Computed values

DFT (PBEsol) gives In3GaSeS3 [Pm] (-3% biaxial strain in the (001) plane) (remark: doubtful: it relaxed to a cell whose proportions differ from the given one's by over 8%; without LO-TO splitting) a highest-frequency Γ mode without LO–TO splitting of 323 cm^-1.
r2SCAN meta-GGA predicts that Co₉Al₂Ga [Immm] has a density of states within about 0.4 eV of the Fermi energy of 0.749 states/eV per atom, a spin polarisation in the vicinity of the Fermi level of -60.36 %, an isotropic shear modulus μ (Hill approximation) of 91.70 GPa, a polycrystalline Young's modulus (Hill) of 236.1 GPa, a maximum zone-centre vibrational frequency of the computational cell of 365.4 cm^-1 and a maximum spin magnetic moment on a single atom of 2.162 μB.
vdW-DF-cx gives NaCuC₂ [P4/mmm] a cell volume per atom of 17.2 Å³/atom.
r2SCAN meta-GGA gives ZrRu2N3 [P4/mmm] a theoretical E_gap of 0.00 eV.
r2SCAN meta-GGA gives CsKAs₂O₄ [C2] (remark: without LO-TO splitting) a highest-frequency Γ mode without LO–TO splitting of 706 cm^-1.
r2SCAN meta-GGA predicts that CdIr₂Sn₂ [P3̄m1] ((0001) in-plane biaxial strain of +2%) (remark: doubtful) has a strain energy of 9.580 meV per atom.
PET-OMat-S (machine-learned potential) predicts that Ta₂WRh [Fm3̄m] has a B0 of 234 GPa.
HSEsol predicts that Ba₂Sb [Fm3̄m] (cell parameters taken from Ba₂As) has a theoretical E_gap of 0.00 eV.
PET-OMAD-S+D3(BJ) (machine-learned potential) predicts that Na₄HCl₂Br [P2/m] has a cell volume per atom of 20.7 Å³/atom.
DFT (PBEsol) predicts that Cu₂ZnPbS₄ [I4̄2m] has a density of states within about 0.2 eV of the Fermi energy of 0.286 states/eV per atom, an isotropic shear modulus μ (Hill approximation) of 24.58 GPa, a polycrystalline Young's modulus (Hill) of 66.30 GPa, an elastic constant C11 of 93.28 GPa, an elastic constant C12 of 61.82 GPa and an elastic constant C13 of 63.61 GPa.
DFT (PBEsol) gives Cs₂SrCd₂S₄ [C2/m] (cell parameters taken from Cs₂SrZn₂S₄) (remark: without LO-TO splitting) a highest-frequency Γ mode without LO–TO splitting of 312 cm^-1.
PET-OMat-S (machine-learned potential) predicts that Ba₃SrTa₂O₉ [P3̄m1] (+2.4% (101̄0) biaxial strain, out-of-plane dimension fixed) (remark: without LO-TO splitting) has a highest-frequency Γ mode without LO–TO splitting of 780 cm^-1.